Relaxed structures from a DFT study of the etch step (*O)2Si(OH)2 + H2O(g) + H2O(g) → (*O)Si(OH)3 + *OH + H2O(g) (H2O breaking the Si-O back bond, with a second H2O as the proton's relay; once the site has reacted with 1 H2O) on α-quartz SiO2(10-10) with 7.6 vicinal silanols per nm²

They can include metastable forms, forms that only their symmetry keeps from distorting, and reference structures, such as a clean host or a free molecule. Many lattices were held, and may come from another functional. Learned potentials proposed many of the starting structures, and made any amorphous part.

A slab (22 H, 71 O and 30 Si atoms), relaxed in r2SCAN+rVV10 with the first 50 atoms held:
123
Lattice="11.1211 0 0 0.9374 11.7659 0 0 0 22.5" pbc="T T F"
O 2.27 1.44 6
O 9.13 3.794 6
O 4.869 6.147 6
O 11.729 8.5 6
O 7.468 10.853 6
H 9.507 0.821 6.15
H 1.326 1.627 6.058
H 5.245 3.174 6.15
H 8.186 3.98 6.058
H 0.985 5.527 6.15
H 3.925 6.333 6.058
H 7.845 7.88 6.15
H 10.785 8.686 6.058
H 3.584 10.234 6.15
H 6.524 11.04 6.058
O 10.154 1.363 6.607
O 5.893 3.716 6.607
O 1.633 6.069 6.607
O 8.493 8.422 6.607
O 4.232 10.776 6.607
Si 2.844 0.477 7.166
Si 9.704 2.83 7.166
Si 5.443 5.183 7.166
Si 1.182 7.536 7.166
Si 8.042 9.889 7.166
O 4.239 1.069 7.729
O 11.099 3.422 7.729
O 6.838 5.776 7.729
O 2.577 8.129 7.729
O 9.437 10.482 7.729
O 1.736 0.404 8.335
O 8.596 2.757 8.335
O 4.335 5.111 8.335
O 11.195 7.464 8.335
O 6.935 9.817 8.335
O 6.589 1.14 8.897
O 2.328 3.493 8.897
O 9.188 5.846 8.897
O 4.928 8.199 8.897
O 11.788 10.553 8.897
Si 5.005 1.33 9.123
Si 0.744 3.684 9.123
Si 7.604 6.037 9.123
Si 3.343 8.39 9.123
Si 10.203 10.743 9.123
Si 8.002 1.723 9.425
Si 3.741 4.076 9.425
Si 10.601 6.429 9.425
Si 6.34 8.782 9.425
Si 2.079 11.135 9.425
O 9.008 0.483 9.652
O 4.742 2.833 9.657
O 0.48 5.186 9.655
O 7.349 7.545 9.652
O 3.081 9.895 9.662
O 4.45 0.258 10.182
O 11.324 2.622 10.218
O 7.016 4.982 10.194
O 2.787 7.345 10.232
O 9.669 9.692 10.219
O 1.014 0.157 10.838
O 7.793 2.508 10.815
O 3.527 4.853 10.816
O 10.416 7.213 10.821
O 6.105 9.558 10.821
Si 0.606 1.628 11.421
Si 7.425 3.977 11.385
Si 3.206 6.32 11.413
Si 10.107 8.689 11.4
Si 5.792 11.039 11.396
H 3.682 11.137 12.05
O 8.736 4.581 12.11
O 4.553 6.873 12.116
O 11.44 9.248 12.136
O 7.137 11.571 12.113
O 1.898 2.21 12.204
O 10.435 1.455 12.371
O 6.171 3.843 12.389
O 8.869 8.606 12.423
O 4.56 11.062 12.448
O 1.983 6.174 12.456
O 6.915 7.049 13.233
O 11.092 4.623 13.273
O 4.246 2.374 13.449
O 9.456 11.678 13.415
Si 6.926 0.159 13.508
Si 9.519 4.895 13.482
Si 5.335 7.205 13.484
Si 2.652 2.541 13.605
Si 8.347 7.678 13.64
Si 0.912 9.578 13.606
Si 9.969 0.604 13.674
Si 5.735 2.963 13.683
Si 1.393 5.3 13.691
O 2.478 9.21 13.665
O 6.74 1.716 13.858
O 9.361 6.45 13.886
O 11.944 11.157 13.907
O 2.377 4.072 14.046
O 5.043 8.706 14
O 2.151 1.488 14.749
O 8.969 3.939 14.686
O 4.847 6.179 14.667
Si 3.703 9.259 14.74
O 7.272 10.968 14.696
O 11.281 8.701 14.759
H 6.312 10.95 14.849
H 8.029 3.988 14.945
H 0.685 7.025 14.933
O 10.106 1.519 14.994
H 9.675 2.402 14.988
O 5.985 3.839 15.018
H 5.548 4.723 15.03
O 1.272 6.242 15.004
O 8.404 8.547 15.006
H 10.338 8.831 14.982
H 7.956 9.424 14.996
H 1.231 1.56 15.053
H 3.686 11.531 15.078
H 4.36 6.65 15.373
O 4.077 10.688 15.375
H 2.542 7.669 15.838
O 3.37 8.166 15.92

A slab (22 H, 71 O and 30 Si atoms), relaxed in r2SCAN+rVV10 with the first 50 atoms held:
123
Lattice="11.1211 0 0 0.9374 11.7659 0 0 0 22.5" pbc="T T F"
O 2.27 1.44 6
O 9.13 3.794 6
O 4.869 6.147 6
O 11.729 8.5 6
O 7.468 10.853 6
H 9.507 0.821 6.15
H 1.326 1.627 6.058
H 5.245 3.174 6.15
H 8.186 3.98 6.058
H 0.985 5.527 6.15
H 3.925 6.333 6.058
H 7.845 7.88 6.15
H 10.785 8.686 6.058
H 3.584 10.234 6.15
H 6.524 11.04 6.058
O 10.154 1.363 6.607
O 5.893 3.716 6.607
O 1.633 6.069 6.607
O 8.493 8.422 6.607
O 4.232 10.776 6.607
Si 2.844 0.477 7.166
Si 9.704 2.83 7.166
Si 5.443 5.183 7.166
Si 1.182 7.536 7.166
Si 8.042 9.889 7.166
O 4.239 1.069 7.729
O 11.099 3.422 7.729
O 6.838 5.776 7.729
O 2.577 8.129 7.729
O 9.437 10.482 7.729
O 1.736 0.404 8.335
O 8.596 2.757 8.335
O 4.335 5.111 8.335
O 11.195 7.464 8.335
O 6.935 9.817 8.335
O 6.589 1.14 8.897
O 2.328 3.493 8.897
O 9.188 5.846 8.897
O 4.928 8.199 8.897
O 11.788 10.553 8.897
Si 5.005 1.33 9.123
Si 0.744 3.684 9.123
Si 7.604 6.037 9.123
Si 3.343 8.39 9.123
Si 10.203 10.743 9.123
Si 8.002 1.723 9.425
Si 3.741 4.076 9.425
Si 10.601 6.429 9.425
Si 6.34 8.782 9.425
Si 2.079 11.135 9.425
O 9.008 0.482 9.652
O 4.744 2.833 9.657
O 0.482 5.188 9.652
O 7.347 7.544 9.656
O 3.08 9.894 9.665
O 4.426 0.255 10.17
O 0.212 2.624 10.228
O 7.027 4.978 10.191
O 2.797 7.346 10.239
O 9.659 9.689 10.21
O 1 0.154 10.838
O 7.803 2.506 10.818
O 3.546 4.857 10.817
O 10.415 7.214 10.819
O 6.09 9.555 10.82
Si 0.656 1.64 11.432
Si 7.496 3.993 11.375
Si 3.226 6.322 11.415
Si 10.1 8.691 11.392
Si 5.795 11.045 11.379
O 8.847 4.595 12.026
O 7.159 11.594 12.037
O 1.994 2.214 12.136
O 4.573 6.879 12.123
O 11.432 9.251 12.124
H 3.714 11.012 12.137
O 6.304 3.916 12.45
O 8.864 8.604 12.418
O 10.543 1.503 12.462
O 2.018 6.173 12.473
O 4.612 11.062 12.492
O 9.522 11.626 13.225
O 4.348 2.406 13.309
O 11.145 4.61 13.277
O 6.927 7.062 13.264
Si 7.013 0.147 13.402
Si 9.57 4.885 13.439
Si 2.751 2.52 13.547
Si 5.346 7.179 13.501
Si 8.377 7.668 13.64
O 2.464 9.15 13.632
Si 0.898 9.558 13.598
Si 9.985 0.584 13.68
Si 5.823 2.947 13.66
Si 1.452 5.26 13.692
O 6.825 1.692 13.799
O 9.393 6.438 13.854
O 11.956 11.128 13.934
O 2.45 4.043 14.019
O 5.004 8.661 14.067
O 8.975 3.932 14.619
O 7.375 10.937 14.595
H 2.507 0.597 14.703
O 2.244 1.53 14.711
O 4.877 6.115 14.659
O 11.285 8.658 14.746
H 6.416 10.91 14.715
Si 3.618 9.121 14.769
H 8.042 4.007 14.893
H 0.7 6.962 14.928
O 9.827 1.398 15.045
H 9.538 2.33 14.995
O 1.322 6.206 15.013
O 8.456 8.527 15.013
H 10.345 8.784 14.983
H 8.041 9.42 14.976
O 6.017 3.754 15.051
H 5.582 4.634 15.061
H 4.387 6.537 15.387
O 3.907 10.587 15.432
H 2.495 7.431 15.749
O 3.234 8.046 15.935
H 3.554 10.73 16.316

A slab (26 H, 73 O and 30 Si atoms), relaxed in r2SCAN+rVV10 with the first 50 atoms held:
129
Lattice="11.1211 0 0 0.9374 11.7659 0 0 0 25" pbc="T T F"
O 2.27 1.44 6
O 9.13 3.794 6
O 4.869 6.147 6
O 11.729 8.5 6
O 7.468 10.853 6
H 9.507 0.821 6.15
H 1.326 1.627 6.058
H 5.245 3.174 6.15
H 8.186 3.98 6.058
H 0.985 5.527 6.15
H 3.925 6.333 6.058
H 7.845 7.88 6.15
H 10.785 8.686 6.058
H 3.584 10.234 6.15
H 6.524 11.04 6.058
O 10.154 1.363 6.607
O 5.893 3.716 6.607
O 1.633 6.069 6.607
O 8.493 8.422 6.607
O 4.232 10.776 6.607
Si 2.844 0.477 7.166
Si 9.704 2.83 7.166
Si 5.443 5.183 7.166
Si 1.182 7.536 7.166
Si 8.042 9.889 7.166
O 4.239 1.069 7.729
O 11.099 3.422 7.729
O 6.838 5.776 7.729
O 2.577 8.129 7.729
O 9.437 10.482 7.729
O 1.736 0.404 8.335
O 8.596 2.757 8.335
O 4.335 5.111 8.335
O 11.195 7.464 8.335
O 6.935 9.817 8.335
O 6.589 1.14 8.897
O 2.328 3.493 8.897
O 9.188 5.846 8.897
O 4.928 8.199 8.897
O 11.788 10.553 8.897
Si 5.005 1.33 9.123
Si 0.744 3.684 9.123
Si 7.604 6.037 9.123
Si 3.343 8.39 9.123
Si 10.203 10.743 9.123
Si 8.002 1.723 9.425
Si 3.741 4.076 9.425
Si 10.601 6.429 9.425
Si 6.34 8.782 9.425
Si 2.079 11.135 9.425
O 3.081 9.894 9.649
O 9.004 0.482 9.653
O 4.741 2.833 9.666
O 0.483 5.189 9.652
O 7.348 7.542 9.653
O 4.454 0.241 10.152
O 11.314 2.646 10.239
O 7.035 4.988 10.213
O 2.742 7.336 10.195
O 9.698 9.707 10.263
O 0.944 0.158 10.812
O 7.808 2.508 10.82
O 3.542 4.876 10.815
O 10.396 7.206 10.825
O 6.131 9.555 10.824
Si 0.614 1.616 11.411
Si 7.425 3.967 11.393
Si 3.129 6.332 11.394
Si 10.104 8.674 11.434
Si 5.806 11.046 11.376
O 7.191 11.608 12.036
O 1.918 2.207 12.171
O 8.714 4.551 12.179
O 4.384 6.972 12.184
O 11.434 9.177 12.221
O 4.545 11.097 12.346
O 10.49 1.452 12.432
O 6.147 3.821 12.37
O 1.851 6.145 12.367
O 8.839 8.557 12.447
O 6.734 7.118 13.304
H 4.624 11.014 13.318
Si 6.96 0.165 13.443
O 11.034 4.686 13.442
O 9.485 11.665 13.384
O 4.249 2.323 13.471
Si 2.654 2.541 13.566
Si 9.445 4.885 13.575
Si 5.142 7.285 13.565
Si 8.21 7.676 13.642
Si 10 0.56 13.689
Si 5.734 2.934 13.661
Si 1.391 5.314 13.678
Si 0.928 9.49 13.691
O 6.767 1.713 13.846
O 2.412 4.093 13.946
O 2.481 9.106 13.875
O 9.156 6.419 13.991
O 11.933 11.085 13.977
O 4.867 8.712 14.217
O 7.281 10.97 14.619
O 4.722 6.124 14.677
O 2.122 1.572 14.772
O 8.922 3.893 14.765
O 11.247 8.612 14.818
H 6.306 10.982 14.774
H 7.885 9.51 14.9
O 4.529 10.942 14.942
O 10.108 1.457 15.033
H 1.185 1.633 15.019
H 9.672 2.337 15.021
O 5.963 3.831 14.996
H 7.967 3.893 14.968
H 5.493 4.698 14.957
H 3.798 6.14 14.977
O 1.53 6.229 15.006
O 8.227 8.577 15.012
H 10.3 8.728 14.992
Si 3.61 9.523 15.046
H 1.007 7.055 15.059
H 4.043 11.743 15.21
H 1.834 10.737 15.875
H 7.074 7.963 16.246
O 2.515 10.141 16.199
O 4.046 8.446 16.439
H 6.347 6.644 16.617
H 5.024 8.11 16.58
O 6.375 7.585 16.83
H 3.601 8.742 17.245

A slab (26 H, 73 O and 30 Si atoms), relaxed in r2SCAN+rVV10 with the first 50 atoms held:
129
Lattice="11.1211 0 0 0.9374 11.7659 0 0 0 25" pbc="T T F"
O 2.27 1.44 6
O 9.13 3.794 6
O 4.869 6.147 6
O 11.729 8.5 6
O 7.468 10.853 6
H 9.507 0.821 6.15
H 1.326 1.627 6.058
H 5.245 3.174 6.15
H 8.186 3.98 6.058
H 0.985 5.527 6.15
H 3.925 6.333 6.058
H 7.845 7.88 6.15
H 10.785 8.686 6.058
H 3.584 10.234 6.15
H 6.524 11.04 6.058
O 10.154 1.363 6.607
O 5.893 3.716 6.607
O 1.633 6.069 6.607
O 8.493 8.422 6.607
O 4.232 10.776 6.607
Si 2.844 0.477 7.166
Si 9.704 2.83 7.166
Si 5.443 5.183 7.166
Si 1.182 7.536 7.166
Si 8.042 9.889 7.166
O 4.239 1.069 7.729
O 11.099 3.422 7.729
O 6.838 5.776 7.729
O 2.577 8.129 7.729
O 9.437 10.482 7.729
O 1.736 0.404 8.335
O 8.596 2.757 8.335
O 4.335 5.111 8.335
O 11.195 7.464 8.335
O 6.935 9.817 8.335
O 6.589 1.14 8.897
O 2.328 3.493 8.897
O 9.188 5.846 8.897
O 4.928 8.199 8.897
O 11.788 10.553 8.897
Si 5.005 1.33 9.123
Si 0.744 3.684 9.123
Si 7.604 6.037 9.123
Si 3.343 8.39 9.123
Si 10.203 10.743 9.123
Si 8.002 1.723 9.425
Si 3.741 4.076 9.425
Si 10.601 6.429 9.425
Si 6.34 8.782 9.425
Si 2.079 11.135 9.425
O 0.484 5.189 9.649
O 9.003 0.481 9.655
O 4.748 2.839 9.654
O 7.348 7.543 9.655
O 3.08 9.894 9.65
O 4.427 0.282 10.199
O 11.317 2.64 10.228
O 7.02 4.983 10.197
O 2.762 7.34 10.213
O 9.7 9.695 10.243
O 0.954 0.165 10.814
O 7.789 2.5 10.818
O 3.544 4.87 10.819
O 10.422 7.2 10.826
O 6.134 9.571 10.817
Si 0.647 1.635 11.407
Si 7.428 3.971 11.378
Si 3.187 6.337 11.403
Si 10.121 8.672 11.409
Si 5.807 11.055 11.393
O 7.192 11.649 12.019
O 1.964 2.237 12.136
O 8.755 4.547 12.098
O 4.505 6.963 12.11
O 11.451 9.18 12.198
O 10.54 1.509 12.448
O 6.177 3.849 12.388
O 8.851 8.563 12.401
O 1.969 6.188 12.452
O 4.614 11.037 12.47
H 4.616 10.266 13.07
O 6.909 6.895 13.177
O 11.116 4.586 13.262
O 9.486 11.744 13.281
Si 6.964 0.208 13.422
O 4.266 2.353 13.449
Si 5.348 7.249 13.442
Si 9.544 4.848 13.465
Si 2.673 2.551 13.554
Si 8.318 7.587 13.569
Si 9.986 0.612 13.668
Si 5.737 2.975 13.68
Si 1.403 5.296 13.684
Si 0.787 9.506 13.715
O 6.748 1.735 13.885
O 9.36 6.4 13.874
O 5.243 8.804 13.887
O 2.42 4.084 14.005
O 11.867 11.106 13.964
O 2.315 9.137 14.114
O 7.397 10.958 14.605
O 2.13 1.526 14.712
O 8.993 3.898 14.679
O 4.832 6.31 14.687
O 11.032 8.652 14.785
H 5.601 8.99 14.795
H 7.952 9.405 14.839
H 8.054 3.965 14.929
O 8.295 8.478 14.935
H 10.07 8.734 14.938
O 10.069 1.465 15.042
H 1.214 1.64 15.01
H 9.665 2.361 15.028
O 5.946 3.879 15.008
H 5.504 4.756 15.012
O 1.266 6.188 15.022
H 0.703 6.986 14.992
H 6.514 11.041 14.994
H 3.764 11.659 15.128
H 4.192 6.759 15.266
O 4.073 10.765 15.382
Si 2.905 9.658 15.559
O 3.543 8.338 16.33
H 1.123 10.832 16.292
O 6.151 9.106 16.429
H 6.857 8.455 16.519
O 1.741 10.155 16.581
H 2.881 7.908 16.884
H 5.359 8.746 16.854

A slab (26 H, 73 O and 30 Si atoms), relaxed in r2SCAN+rVV10 with the first 50 atoms held:
129
Lattice="11.1211 0 0 0.9374 11.7659 0 0 0 25" pbc="T T F"
O 2.27 1.44 6
O 9.13 3.794 6
O 4.869 6.147 6
O 11.729 8.5 6
O 7.468 10.853 6
H 9.507 0.821 6.15
H 1.326 1.627 6.058
H 5.245 3.174 6.15
H 8.186 3.98 6.058
H 0.985 5.527 6.15
H 3.925 6.333 6.058
H 7.845 7.88 6.15
H 10.785 8.686 6.058
H 3.584 10.234 6.15
H 6.524 11.04 6.058
O 10.154 1.363 6.607
O 5.893 3.716 6.607
O 1.633 6.069 6.607
O 8.493 8.422 6.607
O 4.232 10.776 6.607
Si 2.844 0.477 7.166
Si 9.704 2.83 7.166
Si 5.443 5.183 7.166
Si 1.182 7.536 7.166
Si 8.042 9.889 7.166
O 4.239 1.069 7.729
O 11.099 3.422 7.729
O 6.838 5.776 7.729
O 2.577 8.129 7.729
O 9.437 10.482 7.729
O 1.736 0.404 8.335
O 8.596 2.757 8.335
O 4.335 5.111 8.335
O 11.195 7.464 8.335
O 6.935 9.817 8.335
O 6.589 1.14 8.897
O 2.328 3.493 8.897
O 9.188 5.846 8.897
O 4.928 8.199 8.897
O 11.788 10.553 8.897
Si 5.005 1.33 9.123
Si 0.744 3.684 9.123
Si 7.604 6.037 9.123
Si 3.343 8.39 9.123
Si 10.203 10.743 9.123
Si 8.002 1.723 9.425
Si 3.741 4.076 9.425
Si 10.601 6.429 9.425
Si 6.34 8.782 9.425
Si 2.079 11.135 9.425
O 9.008 0.483 9.653
O 4.744 2.834 9.655
O 0.485 5.189 9.651
O 7.348 7.544 9.656
O 3.079 9.894 9.668
O 4.452 0.263 10.192
O 11.327 2.623 10.216
O 7.019 4.979 10.189
O 2.804 7.351 10.248
O 9.651 9.686 10.207
O 0.983 0.156 10.831
O 7.793 2.505 10.818
O 3.57 4.871 10.817
O 10.397 7.202 10.819
O 6.089 9.556 10.819
Si 0.696 1.652 11.407
Si 7.484 3.992 11.371
Si 3.232 6.329 11.428
Si 10.07 8.677 11.386
Si 5.794 11.038 11.406
O 8.833 4.593 12.024
O 2.055 2.24 12.06
O 11.405 9.216 12.123
O 7.141 11.57 12.104
O 4.544 6.911 12.18
H 3.739 10.698 12.175
O 8.836 8.58 12.412
O 10.629 1.568 12.491
O 6.301 3.924 12.458
O 2.008 6.15 12.465
O 4.586 11.036 12.49
O 9.569 11.71 13.078
O 11.127 4.603 13.249
O 4.361 2.399 13.319
O 6.883 7.105 13.326
Si 7.066 0.155 13.419
Si 9.555 4.87 13.437
Si 2.762 2.512 13.499
Si 10.027 0.58 13.616
Si 5.302 7.208 13.573
O 2.417 9.064 13.65
Si 0.869 9.519 13.593
Si 5.836 2.947 13.664
Si 1.434 5.237 13.674
Si 8.355 7.67 13.66
O 6.846 1.704 13.812
O 9.347 6.413 13.873
O 11.97 11.106 13.871
O 2.424 4.013 14.014
O 4.936 8.668 14.18
H 2.485 0.543 14.537
O 2.231 1.476 14.624
O 8.998 3.879 14.61
O 4.851 6.103 14.703
O 7.608 10.982 14.679
O 11.234 8.68 14.77
H 8.077 3.966 14.915
H 0.645 6.922 14.921
Si 3.517 9.077 14.854
O 9.902 1.328 15.044
H 9.599 2.26 15.022
O 1.272 6.172 15.001
O 8.493 8.55 15.012
H 10.273 8.772 14.963
H 8.107 9.469 14.973
O 5.997 3.742 15.068
H 5.565 4.627 15.076
H 6.942 11.367 15.333
H 4.34 6.512 15.427
O 3.634 10.542 15.539
H 2.423 7.31 15.733
O 3.14 7.939 15.962
H 2.836 10.882 16.055
H 5.028 11.47 16.111
H 0.228 0.496 16.215
O 4.93 0.161 16.325
H 4.735 1.104 16.316
O 1.601 11.601 16.783
H 0.889 11.014 17.061

A slab (26 H, 73 O and 30 Si atoms), relaxed in r2SCAN+rVV10 with the first 50 atoms held:
129
Lattice="11.1211 0 0 0.9374 11.7659 0 0 0 25" pbc="T T F"
O 2.27 1.44 6
O 9.13 3.794 6
O 4.869 6.147 6
O 11.729 8.5 6
O 7.468 10.853 6
H 9.507 0.821 6.15
H 1.326 1.627 6.058
H 5.245 3.174 6.15
H 8.186 3.98 6.058
H 0.985 5.527 6.15
H 3.925 6.333 6.058
H 7.845 7.88 6.15
H 10.785 8.686 6.058
H 3.584 10.234 6.15
H 6.524 11.04 6.058
O 10.154 1.363 6.607
O 5.893 3.716 6.607
O 1.633 6.069 6.607
O 8.493 8.422 6.607
O 4.232 10.776 6.607
Si 2.844 0.477 7.166
Si 9.704 2.83 7.166
Si 5.443 5.183 7.166
Si 1.182 7.536 7.166
Si 8.042 9.889 7.166
O 4.239 1.069 7.729
O 11.099 3.422 7.729
O 6.838 5.776 7.729
O 2.577 8.129 7.729
O 9.437 10.482 7.729
O 1.736 0.404 8.335
O 8.596 2.757 8.335
O 4.335 5.111 8.335
O 11.195 7.464 8.335
O 6.935 9.817 8.335
O 6.589 1.14 8.897
O 2.328 3.493 8.897
O 9.188 5.846 8.897
O 4.928 8.199 8.897
O 11.788 10.553 8.897
Si 5.005 1.33 9.123
Si 0.744 3.684 9.123
Si 7.604 6.037 9.123
Si 3.343 8.39 9.123
Si 10.203 10.743 9.123
Si 8.002 1.723 9.425
Si 3.741 4.076 9.425
Si 10.601 6.429 9.425
Si 6.34 8.782 9.425
Si 2.079 11.135 9.425
O 9.008 0.483 9.652
O 4.745 2.833 9.656
O 0.481 5.187 9.654
O 7.347 7.544 9.656
O 3.08 9.895 9.663
O 4.422 0.254 10.164
O 11.326 2.621 10.223
O 7.034 4.976 10.192
O 2.795 7.347 10.241
O 9.664 9.692 10.215
O 1.003 0.153 10.841
O 7.807 2.505 10.82
O 3.545 4.855 10.816
O 10.423 7.219 10.819
O 6.091 9.557 10.819
Si 0.641 1.637 11.428
Si 7.511 3.994 11.375
Si 3.225 6.319 11.418
Si 10.098 8.693 11.399
Si 5.758 11.039 11.38
O 8.869 4.593 12.018
O 1.963 2.218 12.149
O 4.575 6.874 12.118
O 11.418 9.261 12.15
H 3.649 11.117 12.053
O 7.096 11.594 12.084
O 10.511 1.484 12.439
O 8.849 8.6 12.408
O 4.533 11.05 12.441
O 6.326 3.926 12.456
O 2.022 6.155 12.48
O 9.465 11.642 13.234
O 4.339 2.431 13.254
O 11.148 4.61 13.313
O 6.92 7.049 13.274
Si 6.954 0.156 13.44
Si 9.574 4.897 13.439
Si 2.751 2.507 13.545
Si 5.337 7.203 13.497
Si 8.365 7.67 13.637
O 2.469 9.223 13.64
Si 0.894 9.572 13.621
Si 9.934 0.583 13.657
Si 5.802 2.969 13.655
Si 1.464 5.259 13.718
O 6.789 1.706 13.833
O 9.39 6.446 13.852
O 2.439 4.02 14.049
O 5.028 8.705 14.01
O 11.891 11.139 13.976
O 2.356 1.395 14.639
O 8.945 3.942 14.609
O 7.352 10.953 14.648
O 4.838 6.172 14.672
Si 3.68 9.266 14.725
O 11.303 8.65 14.766
H 6.401 10.943 14.835
H 9.449 2.373 14.92
H 8.016 4.054 14.886
H 0.753 6.977 14.949
H 3.767 11.566 14.943
O 9.798 1.455 15.006
O 5.959 3.789 15.042
O 1.362 6.212 15.029
O 8.456 8.535 15.006
H 10.359 8.759 14.997
H 8.031 9.423 14.983
H 5.52 4.668 15.05
H 4.377 6.627 15.399
O 4.008 10.706 15.379
H 1.77 1.607 15.468
H 2.557 7.649 15.816
O 3.326 8.229 15.946
H 11.146 1.532 16.304
O 0.908 1.738 16.659
H 1.173 0.997 17.249
H 3.428 11.004 17.151
O 3.024 11.42 17.934
H 2.697 10.697 18.475

A slab (26 H, 73 O and 30 Si atoms), relaxed in r2SCAN+rVV10 with the first 50 atoms held:
129
Lattice="11.1211 0 0 0.9374 11.7659 0 0 0 25" pbc="T T F"
O 2.27 1.44 6
O 9.13 3.794 6
O 4.869 6.147 6
O 11.729 8.5 6
O 7.468 10.853 6
H 9.507 0.821 6.15
H 1.326 1.627 6.058
H 5.245 3.174 6.15
H 8.186 3.98 6.058
H 0.985 5.527 6.15
H 3.925 6.333 6.058
H 7.845 7.88 6.15
H 10.785 8.686 6.058
H 3.584 10.234 6.15
H 6.524 11.04 6.058
O 10.154 1.363 6.607
O 5.893 3.716 6.607
O 1.633 6.069 6.607
O 8.493 8.422 6.607
O 4.232 10.776 6.607
Si 2.844 0.477 7.166
Si 9.704 2.83 7.166
Si 5.443 5.183 7.166
Si 1.182 7.536 7.166
Si 8.042 9.889 7.166
O 4.239 1.069 7.729
O 11.099 3.422 7.729
O 6.838 5.776 7.729
O 2.577 8.129 7.729
O 9.437 10.482 7.729
O 1.736 0.404 8.335
O 8.596 2.757 8.335
O 4.335 5.111 8.335
O 11.195 7.464 8.335
O 6.935 9.817 8.335
O 6.589 1.14 8.897
O 2.328 3.493 8.897
O 9.188 5.846 8.897
O 4.928 8.199 8.897
O 11.788 10.553 8.897
Si 5.005 1.33 9.123
Si 0.744 3.684 9.123
Si 7.604 6.037 9.123
Si 3.343 8.39 9.123
Si 10.203 10.743 9.123
Si 8.002 1.723 9.425
Si 3.741 4.076 9.425
Si 10.601 6.429 9.425
Si 6.34 8.782 9.425
Si 2.079 11.135 9.425
O 9.007 0.483 9.652
O 4.749 2.837 9.652
O 0.484 5.19 9.651
O 7.347 7.542 9.656
O 3.079 9.893 9.65
O 4.419 0.281 10.202
O 0.218 2.64 10.241
O 7.018 4.981 10.188
O 2.789 7.346 10.242
O 9.65 9.685 10.206
O 0.963 0.162 10.819
O 7.806 2.512 10.817
O 3.56 4.865 10.817
O 10.413 7.214 10.822
O 6.129 9.562 10.818
Si 0.723 1.648 11.414
Si 7.476 3.993 11.369
Si 3.196 6.318 11.42
Si 10.065 8.685 11.391
Si 5.892 11.069 11.366
O 7.321 11.649 11.872
O 8.814 4.6 12.045
O 2.086 2.233 12.065
O 4.503 6.904 12.181
O 11.363 9.259 12.171
O 6.272 3.918 12.433
O 8.813 8.576 12.397
O 10.686 1.564 12.536
O 1.978 6.123 12.463
O 4.808 11.038 12.564
H 4.92 10.242 13.111
O 9.606 11.721 13.077
Si 7.089 0.186 13.288
O 11.093 4.629 13.322
O 6.837 7.14 13.305
O 4.351 2.42 13.38
Si 2.749 2.499 13.524
Si 9.517 4.89 13.464
Si 5.26 7.223 13.557
Si 8.314 7.688 13.648
Si 10.039 0.598 13.651
Si 5.836 2.953 13.661
Si 1.421 5.244 13.706
O 2.34 9.037 13.725
Si 0.806 9.531 13.655
O 6.853 1.709 13.764
O 9.287 6.428 13.899
O 2.388 3.999 14.047
O 11.928 11.108 14.01
O 4.872 8.709 14.126
O 7.482 10.955 14.453
O 2.235 1.369 14.564
O 8.928 3.909 14.633
O 4.836 6.149 14.724
O 11.162 8.652 14.796
H 9.452 2.341 14.926
H 7.989 3.99 14.899
H 0.682 6.947 14.95
Si 3.471 9.129 14.872
H 8.043 9.502 14.883
H 3.414 11.412 14.939
O 9.811 1.426 15.029
O 6.075 3.78 15.041
O 1.317 6.201 15.024
O 8.416 8.585 14.995
H 10.208 8.761 15.003
H 5.619 4.65 15.069
H 6.897 11.355 15.162
H 1.752 1.603 15.409
H 4.345 6.557 15.459
O 3.629 10.618 15.49
H 2.471 7.421 15.884
O 3.206 8.042 16.056
O 4.962 0.195 16.241
H 5.071 11.445 16.165
H 11.075 1.522 16.251
O 0.808 1.64 16.723
H 5.216 0.19 17.168
H 0.945 0.818 17.206
